{"compound": "gas-phase reaction e + WHCl → WCl + H⁺ + 2e", "method": "r2SCAN-D4//ωB97X-D3(BJ)", "remark": "not checked against measurements", "thermochemical reaction threshold ΔE(0 K) [eV]": 16.56}
{"compound": "the gas-phase ion-pair formation e⁻ + SiF2(OSiH3) → SiF2⁻ + SiH3O⁺ (rearranged) + e⁻", "method": "ωB97M-V//ωB97X-D3(BJ)", "remark": "not checked against measurements", "thermochemical reaction threshold ΔE(0 K) [eV]": 9.33}
{"compound": "gas-phase dissociative ionization e⁻ + 4-FC6H4NH2 → C6H6N (SMILES Nc1cc[c]cc1) + F⁺ + 2 e⁻", "system": "parent molecule: 4-fluoroaniline", "method": "r2SCAN-D4//ωB97X-D3(BJ)", "thermochemical reaction threshold ΔE(0 K) [eV]": 22.82}
{"compound": "the gas-phase ion-pair formation e⁻ + guan → CH3CHNC(N(CH3)2)NCH(CH3)2⁺ + CH3⁻ + e⁻", "system": "parent molecule: the neutral radical of the N,N'-diisopropyl-2-dimethylamidoguanidinato ligand", "method": "ωB97M-V//ωB97X-D3(BJ)", "remark": "not checked against measurements", "thermochemical reaction threshold ΔE(0 K) [eV]": 8.16}
{"compound": "gas-phase dissociative electron attachment e⁻ + HfCl4(SMe2) → HfCl3(SMe2) + Cl⁻", "method": "ωB97M-V//ωB97X-D3(BJ)", "remark": "not checked against measurements", "thermochemical reaction threshold ΔE(0 K) [eV]": 1.55}
{"compound": "dissociative electron attachment to gas-phase SiHF2Br yielding SiHF2⁻ + Br", "method": "B2GP-PLYP-D3(BJ)//ωB97X-D3(BJ)", "remark": "not checked against measurements", "thermochemical reaction threshold ΔE(0 K) [eV]": 2.55}
{"compound": "dissociative electron attachment to gas-phase RuI4 yielding RuI3⁻ + I", "method": "CCSD(T)//ωB97X-D3(BJ)", "remark": "not checked against measurements; a large triples correction", "thermochemical reaction threshold ΔE(0 K) [eV]": -2.03}
{"compound": "process e⁻ + CH3CF2CH3 → CH3CF2 + CH3⁻ (dissociative attachment, gas phase)", "system": "parent molecule: 2,2-difluoropropane", "method": "r2SCAN-D4//ωB97X-D3(BJ)", "remark": "not checked against measurements", "thermochemical reaction threshold ΔE(0 K) [eV]": 3.82}
{"compound": "gas-phase dissociative ionization e⁻ + RhCp(NCMe) → RhCp + MeCN⁺ + 2 e⁻", "system": "NCMe: acetonitrile", "method": "B2GP-PLYP-D3(BJ)//ωB97X-D3(BJ)", "remark": "not checked against measurements", "thermochemical reaction threshold ΔE(0 K) [eV]": 13.26}
{"compound": "gas-phase dissociative electron attachment e⁻ + MeCH=NH → HCNH + CH3⁻", "system": "parent molecule: ethanimine", "method": "ωB97M-V//ωB97X-D3(BJ)", "remark": "not checked against measurements", "thermochemical reaction threshold ΔE(0 K) [eV]": 3.79}
{"compound": "the gas-phase dissociative ionization e⁻ + Si(SiCl3)Cl2 → SiCl2 + SiCl3⁺ + 2 e⁻", "method": "B2GP-PLYP-D3(BJ)//ωB97X-D3(BJ)", "remark": "not checked against measurements", "thermochemical reaction threshold ΔE(0 K) [eV]": 9.44}
{"compound": "gas-phase dissociative ionization e⁻ + SiMe2(SMe) → SiMe(SMe) + CH3⁺ + 2 e⁻", "method": "CCSD(T)//ωB97X-D3(BJ)", "remark": "not checked against measurements", "thermochemical reaction threshold ΔE(0 K) [eV]": 11.92}